- TaVN2 (P-6m2): DFT-r2SCAN shear modulus G 253 GPa, Young's modulus 611 GPa
- SnO(SO4) (P4122), (100) surface: DFT-r2SCAN specific surface energy 0.61 J/m2
- CuGaSi2P4 (I-42m): DFT-r2SCAN cell volume per atom 18.4 Å3/atom
- ZnInAsTe (R3m): r²SCANh calculated min. direct gap 1.08 eV, calculated E_gap with SO coupling 0.88 eV, ρ 5.59 g/cm3, energy relative to the most stable decomposition products 12 meV atom⁻¹
- KPtVO4 (P42/mnm): r²SCAN+rVV10 ρ 4.81 g/cm3, energy of cohesion 5.16 eV per atom
- Ti3H(0001) surface (P-3m1): DFT-r2SCAN E_vac − EF 4.42 eV
- Bi6MgO4(PO4)4 (P-1): DFT-HSE06 formation energy -1.90 eV per atom
- CsLa2CuSe4 (Cmcm): r²SCAN+rVV10 shear modulus G 23 GPa, Young's modulus 59 GPa
- Sr3SiN3 (R-3): DFT-r2SCAN cell volume per atom 18.1 Å3/atom
- K3Sr16Sm5As2S22 (C2/m): r²SCAN+rVV10 cell volume per atom 26.9 Å3/atom
- GaSi3C3N (R3m): a learned potential, harmonic, on a structure that the potential relaxed and DFT didn't MLIP-predicted lowest ω_opt(Γ) (< 0 if imaginary) 144 1/cm, highest Γ-point phonon frequency without LO-TO splitting (machine-learning potential) 938 1/cm, lowest cell-doubling zone-boundary phonon frequency (MLIP, imaginary modes shown as negative) 85 1/cm, most negative phonon frequency (MLIP, 0 if no imaginary modes) 0 1/cm, MLIP maximum phonon frequency 979 1/cm, average phonon frequency from a machine-learning interatomic potential 565 1/cm
- LiCuO2(100) surface (P21/c): r²SCAN+U+rVV10 specific surface energy 1.13 J/m2